Computed values

* α-In$_2$Se$_3$ monolayer (octahedral In down) contacted by W (111): r2SCAN+rVV10 with HSE06 band edges (remark: the sheet didn't stay whole; this method failed a lab check: a barrier's change between two contacts, against spectra) Schottky barrier height for electrons -0.233 eV, Schottky barrier height for holes 1.77 eV
* film of YAs on InAlP$_2$ (001): r2SCAN with HSE06 band edges (remark: this method failed a lab check: a barrier's change between two contacts on one III–V crystal; this method failed a lab check: a barrier's change between two nitrides or other such compounds on Si or Ge) Schottky barrier height for electrons 0.431 eV, Schottky barrier height for holes 1.80 eV
* Im-3m Mo(111) on Fm-3m CaF2(111): r2SCAN+rVV10 with HSE06 band edges (remark: this method failed a lab check: a barrier's change between two metals on one substrate) Schottky barrier height for electrons 2.71 eV, Schottky barrier height for holes 6.78 eV
* cubic ZnS (110) contacted by WC (10-10): r2SCAN+rVV10 with HSE06 band edges (remark: this method failed a lab check: a barrier's change between two metals on one substrate) Schottky barrier height for electrons 1.03 eV, Schottky barrier height for holes 2.37 eV